Calculated properties

Task: estimate the r2SCAN result for the oxygen interstitial neighboring a beryllium-on-silicon substitution in 4H-carborundum (P63mc) (most favourable atomic arrangement for each defect charge) (remark: not checked against measurements).
Answer: minimum principal component of the elastic dipole tensor, charge state -1, Fermi level at the valence band maximum (positive for expansion) 4.2 eV, middle principal elastic dipole moment at charge -1, Fermi level at VBM (sign convention: positive expands the crystal) 6.1 eV and largest principal elastic dipole component, q = -1, Fermi level referenced to and set at the VBM (positive sign for lattice dilation) 25.3 eV

Task: estimate the PBEsol on rescaled r²SCAN geometries result for the Zn-F complex formed by replacing two Cu atoms with one Zn and one F in copper (Cu) (Fm-3m) (108-atom host supercell) (remark: not checked against measurements; only an order of magnitude, with no vibrational entropy).
Answer: log₁₀ K_eq for the pairing reaction X + Y ⇌ XY at 100 °C (dilute limit, concentrations normalized per host atom) 1.8 and log₁₀ K_eq for the pairing reaction X + Y ⇌ XY at 400 °C (dilute limit, concentrations normalized per host atom) 1.2

Q: What does rev-vdW-DF2 give for the band of the twist of CH2 bonded to C and N (one mode per cell) at the reacting site before the step O-Hf(NEtMe)(OH)2* + H2O → O-Hf(OH)3* + HNEtMe (earlier: Hf(NEtMe)4 binds at O-H and loses NEtMe as HNEtMe, then H2O replaces the grafted group's NEtMe with OH, releasing HNEtMe (twice)) on α-cristobalite SiO2(101) with 4.9 single silanols per nm² (1.6 nm² cell) (remark: such values missed their lab check in r2SCAN+rVV10)?
A: The harmonic vibrational frequency is 1296 1/cm.

Q: What does HSE06 on r²SCAN geometries give for an O atom (bonded to 4 Zn; 3.47 Å from the defect) at an O vacancy with one H 2.3 Å away (charge -1; as H on metal; the missing O was bonded to 2 Ga and 1 Zn; the metals nearest to the vacant site are Ga at 1.6 Å, Ga at 1.8 Å, Zn at 2.5 Å, Zn at 2.9 Å and Zn at 3.3 Å) in gallium zinc oxide (amorphous, 1 Ga per 5 Zn) (remark: such values missed their lab check; a learned potential made the glass; metals trap two of the electrons, and in HSE06 such forms are almost never as stable as charge +1)?
A: The ¹⁷O quadrupole coupling C_Q (eQV_zz/h) is -1.61 MHz.